Computed values

At the ωB97X-D3(BJ) level, the prereaction complex for the ligand exchange TaH2(CH3O)3(g) + BH3(g) → TaH3(CH3O)2(g) + BH2OCH3(g) (spin multiplicity 1) shows an entropy at 298 K and 1 bar relative to the separated reactants of -160.6 J/(mol K), a Ta-B distance (additional bond between the two reactants) of 2.50 Å, a Ta-B Mayer bond order (additional bond between the two reactants) of 0.38, a H-B distance (additional bond between the two reactants) of 1.26 Å, a H-B Mayer bond order (additional bond between the two reactants) of 0.62 and a total Hirshfeld charge on the first reactant's atoms of 0.28 e.
According to HISS, the N-for-Si substitution in the near-interface region of SiO2 on polar-oriented 4H-SiC (4H-SiC(000-1)/SiO2, C face, interface 2, 0.6 Å inside the SiC, site coordination 4 C) (remark: one site in one model; includes a wider rearrangement of the stack; the same calculation in HSE06 missed its lab check) has a transition level above valence band of 4H-SiC (+1/0) of 2.02 eV and a transition level above valence band of 4H-SiC (0/-1) of 3.08 eV.
At the r2SCAN ΔSCF on HSE06 geometries level, a Si atom (bonded to 4 Si at 2.36 to 2.37 Å; 2.5 Å from the defect's centre; 0.7 Å into the Si from the interface) at interstitial H (charge -1; 1.9 Å into the Si from the interface) in a stack of pseudomorphic Si on Si0.75Ge0.25(001) (remark: atoms' shifts narrowly missed their lab check; one small model of the interface; the frozen core made Si's shifts 12% too large in test molecules) shows a core-level Si 2p binding-energy shift (relative to the same atom without the defect) of -0.35 eV.
According to transition-state theory on rev-vdW-DF2//r2SCAN+rVV10, the ligand transfer F* + HBr → Br* + HF, which hands Br to a top In atom (originally bonded to 3 O and 3 F) on fluorinated In2O3(111) surface of the bixbyite phase at a F coverage of 3.4 nm⁻² (1.78 nm² surface cell) (remark: r2SCAN+rVV10 missed its lab check on barriers; a barrierless path may exist) has a log10 of the rate of crossing the barrier in s⁻¹ (from the gas at 1 Torr, per free site, 150 °C) of -0.8, a log10 of the rate of crossing the barrier in s⁻¹ (from the gas at 1 Torr, per free site, 250 °C) of -0.2 and a log10 of the rate of crossing the barrier in s⁻¹ (from the gas at 1 Torr, per free site, 350 °C) of 0.2.
According to LAK ΔSCF on r2SCAN geometries, a Ga atom (with a share of the trapped electrons; neighbours O at 1.89, 1.91 and 1.98 Å; nearest metal Ga at 2.52 Å; 1.63 Å from the defect) at an O vacancy (charge 0; the missing O was bonded to 2 Ga and 1 Zn; nearest metals Ga at 1.5 Å, Ga at 1.6 Å, Zn at 2.7 Å, Ga at 3.0 Å and Ga at 3.5 Å) in amorphous In-Ga-Zn oxide (In:Ga:Zn = 1:4:1) (remark: not checked against measurements; a learned potential made the glass) has a core-level Ga 2p binding-energy shift (relative to its element's mean in the defect-free film) of -0.32 eV.
At the r2SCAN on r2SCAN+rVV10 geometries level, the adsorbed product of the step O-Si(OEt)3* + O3 → O-Si(OEt)2(OCHMe-OOOH)* (earlier: Si(OEt)4 binds at O-H and loses OEt as EtOH) on α-cristobalite SiO2(101) with 4.9 Q³ silanols/nm² (θ = 0.61 nm⁻²) (remark: the product may have lower forms) shows a shift of the vacuum level by the adsorbate (relative to the adsorbate-free surface) of -0.67 eV.
According to PBEsol ΔSCF on HSE06 geometries, a Hf atom (bonded to 6 O at 2.00 to 2.19 Å; 2.4 Å from the defect's centre; 3.4 Å into the orthorhombic Hf0.5Zr0.5O2 from the interface) at an O vacancy (charge +2; 4.5 Å into the orthorhombic Hf0.5Zr0.5O2 from the interface) in a stack of Hf0.5Zr0.5O2 (orthorhombic, (100) orientation) on SiO2 (amorphous) (remark: atoms' shifts narrowly missed their lab check; one small model of the interface; the alloy is an ordered stand-in; the frozen core made Hf's shifts 21% too large in test molecules) has a core-level Hf 4f binding-energy shift (relative to the mean line inside the orthorhombic Hf0.5Zr0.5O2 without the defect) of 0.14 eV, an initial-state part of the Hf 4f shift (relative to the mean line inside the orthorhombic Hf0.5Zr0.5O2 without the defect) of 0.09 eV and a final-state (screening) part of the Hf 4f shift (relative to the mean line inside the orthorhombic Hf0.5Zr0.5O2 without the defect) of 0.05 eV.
According to ωB97M-V/SMD//B3LYP-D4 with no outer waters, aqueous [Bi(NH3)3(H2O)5]³⁺ (distorted dodecahedral, singlet) has a HOMO energy of -10.824 eV, a LUMO energy (may be a diffuse state) of 0.431 eV, a continuum solvation energy of -1780.3 kJ/mol and a dipole moment (about the center of mass) of 10.86 D.
According to r2SCAN meta-GGA, a Ga vacancy near the interface of Al2O3 on As-terminated In0.5Ga0.5As(001) (2.4 Å into the In0.5Ga0.5As from interface 2, the lower As-terminated (001) face of In0.5Ga0.5As against Al2O3, at a site bonded to 4 As, Fermi level at the VBM of In0.5Ga0.5As, against α-Ga) (remark: one site in one model; the defect moves or rebonds away from this site; not converged with the cell's size; not checked against measurements) has a formation energy (charge +3) of 2.03 eV, a formation energy (charge +2) of 2.42 eV and a formation energy (charge -1) of 2.59 eV.
According to harmonic transition-state theory on optB88-vdW//rev-vdW-DF2, the reaction CH3CH(CH3)OH* → CH3CH(CH3)O* + H* on Rh(111) precovered with 3.0 CH2CHCH2 per nm² (1.01 nm² cell) (remark: the same calculation in rev-vdW-DF2 missed its lab check on clean surfaces' barriers; any barrier to entering the layer is left out; may be too fast, as any rise to the separated fragments isn't counted) has a log10 of the reaction probability per collision from the gas (300 °C, if the layer doesn't block it) of -3.0.
According to LAK on r2SCAN geometries, AlSb (space group F-43m) doped with S to 1.1×10²¹ cm⁻³ (6.25% substitution of Sb) (neutral dopants in a periodic supercell, lattice constants fixed at the undoped r2SCAN+rVV10 values, without SOC) (remark: not checked against measurements; its carriers are neither clearly free nor bound) has a magnetic moment per dopant of 0.32 μB, a magnetic moment on S of 0.01 μB and a magnetic moment on S's neighbors of 0.06 μB.
According to r2SCAN + T-matrix and Boltzmann transport, the point defect F_C in 3C-SiC (1 × 10²⁰ cm⁻³ defects in the +2 charge state, 1 unpaired electron each, excluding scattering by free carriers) (remark: this method missed its lab check on dopants that give free carriers; the defect's scattering is probably a little low; leaves out scattering by the defect's spin or reorientation; may not be converged in the phonon mesh; rough, as an atom is too loosely held to be harmonic) has a lattice thermal conductivity at 200 K of 193 W/(m K), a lattice thermal conductivity at 400 K of 140 W/(m K) and a lattice thermal conductivity at 600 K of 107 W/(m K).
According to RPBE//rev-vdW-DF2, the reaction MoH2Cp2(g) + 3 SiH2I2(g) → MoSi2(s) + SiI2(g) + 5 C2H2(g) + 2 H2(g) + 4 HI(g) (remark: this method missed its lab check, putting depositions too far uphill) has an electronic reaction energy of 11.81 eV, a reaction free energy with each gas at 1 bar (200 °C) of 5.47 eV, a reaction free energy with each gas at 1 bar (300 °C) of 4.30 eV and a reaction free energy with each gas at 1 bar (400 °C) of 3.12 eV.
According to r2SCAN+rVV10, a C atom (in C2H4; bonded to 2 H and C, and to Si of the surface; one of 2 alike) of reacted C2H4 (inserted into a surface Si-Si bond) on Si(100)-(2×1) with the dangling bond of every dimer atom saturated by one F (θ = 0.85 nm⁻²) (remark: other products may be lower) has a bond length C-H of 1.10 Å, a bond length C-C of 1.53 Å, a bond length C-Si (to the surface) of 1.88 Å and a height above the adsorbate-free surface's top heavy atom of 0.1 Å.
According to DD-r2SCAN, the Cu_Ga–Si_Ga complex in zinc blende GaAs (most stable geometry for each charge state) has a relaxation volume (charge 0) of -8.4 Å³, a slope of the formation energy with tensile biaxial strain in the (001) plane (charge 0, minimum over orientations) of 31 meV/%, a slope of the formation energy with tensile biaxial strain in the (001) plane (charge 0, maximum over orientations) of 72 meV/%, a slope of the formation energy with tensile strain under uniaxial stress along [110] (charge 0, minimum over orientations) of 2 meV/% and a slope of the formation energy with tensile strain under uniaxial stress along [110] (charge 0, maximum over orientations) of 69 meV/%.
According to r2SCAN meta-GGA, the point defect He_i in Ta2N [P-31m] (another low-energy site, He with 4 Ta and 3 N neighbors, 1.44 Å from the nearest ideal Ta lattice position) has a vibrational energy ħω of He in the fixed host (lowest of three modes) of 35 meV, a vibrational energy ħω of He in the fixed host (middle of three modes) of 59 meV and a vibrational energy ħω of He in the fixed host (highest of three modes) of 96 meV.
At the transition-state theory on r2SCAN+rVV10 with RPBE's prefactor level, a single Co atom adsorbed at a close-packed step of Ni(100) (remark: this method missed its lab check on barriers; the prefactor is assumed, and may be tenfold off) shows a rate per path of descending the step by exchange (25 °C) of 0.0056 s⁻¹, a rate per path of descending the step by exchange (100 °C) of 5.6 s⁻¹, a rate per path of descending the step by exchange (250 °C) of 15000 s⁻¹ and a rate per path of descending the step by exchange (400 °C) of 1.1e+06 s⁻¹.
At the r2SCAN+rVV10//rev-vdW-DF2 level, the reaction AlH2(EtCp)* → AlH(EtCp)* + H* on Al/Ru-terminated RuAl(110) (remark: this method puts whole depositions too far uphill; an adsorbate's ring lies on the surface, and has nearly left its metal; the slab's lower magnetic state isn't used) shows a reaction energy (each species adsorbed separately) of 0.05 eV.
According to PBEsol + non-self-consistent spin-orbit coupling on rescaled r2SCAN geometries, a free-standing (0001) nanofilm (thickness 1.1 nm) of NbSi2 [P6_222] (5-layer slab) has a density of states at the Fermi level of 0.902 states/(eV atom).
According to HSE06 hybrid DFT, the C_O–W_Hf complex in monoclinic HfO2 (charge +1, spin 1/2, on the O site with 4 Hf at a mean 2.20 Å, about C1 symmetry, nucleus: O with 1 W at 1.96 Å and 2 Hf at 2.15 to 2.16 Å, 2.62 Å from the atom with the most spin) (remark: this charge is never the stable one) has a net p spin on the atom (in its PAW sphere) of 0.023 electrons.
At the r2SCAN meta-GGA level, interstitial H (charge -1) in non-crystalline InGaZnO4 formed by cooling at 270 kelvin per picosecond (remark: not checked against measurements; a learned potential made the glass; with the core hole its sign may differ; some sites aren't minima in HSE06; some sites include a lasting rearrangement of the glass; most sites probably have a lower form) shows a scatter (1σ) of the initial-state O 1s binding-energy shift (among 32 sites, each averaged over the O within 4 Å of the defect, relative to the same atoms without it) of 0.09 eV.
According to LC-ωPBE-D3(BJ)/SMD//B3LYP-D4, the aqueous oxidation of the Ge-Si bond of Ge(SiH3)3-SiH3 (a cluster model of SiGe) by H2O2 with HF (3 further explicit waters, etchant at 1 mol/L, its parts already together, multistep oxidation) (remark: this method missed its lab check) has a Gibbs energy of the reactant complex relative to the separated reactants (25 °C) of 24.8 kJ/mol, a Gibbs energy of the intermediate relative to the separated reactants (with the bond whole, 25 °C) of 109.7 kJ/mol, a Gibbs energy of the second transition state relative to the separated reactants (Ge-O forms, Ge-Si breaks, O-O breaks and 2 H transfers, 25 °C) of 135.2 kJ/mol and a Gibbs energy of the product complex relative to the separated reactants (25 °C) of -384.0 kJ/mol.
At the PBEsol on HSE06 geometries level, the point defect Cr_Zr in monoclinic ZrO2 (charge 0, spin 1, about C1 symmetry, nucleus: Cr with 6 O at 1.79 to 2.33 Å, part of the defect and with the most spin) shows a net spin on the atom (in its Voronoi cell) of 1.937 electrons.
At the collision-limit rate theory on r2SCAN-D4//ωB97X-D3(BJ) level, the gas-phase conversion of Mo(NH2)Cl3 to Mo(NH2)2Cl2 via protonolysis by NH3 with release of HCl (remark: the same calculation in ωB97M-V missed its lab check on rates; no saddle was found, and the real rate may be far lower; the pair may be trapped as a complex) shows a log10 of an upper bound on the rate constant in cm³ molecule⁻¹ s⁻¹ (100 °C, high-pressure limit) of -18.0, a log10 of an upper bound on the rate constant in cm³ molecule⁻¹ s⁻¹ (200 °C, high-pressure limit) of -16.1, a log10 of an upper bound on the rate constant in cm³ molecule⁻¹ s⁻¹ (300 °C, high-pressure limit) of -14.9 and a log10 of an upper bound on the rate constant in cm³ molecule⁻¹ s⁻¹ (400 °C, high-pressure limit) of -14.0.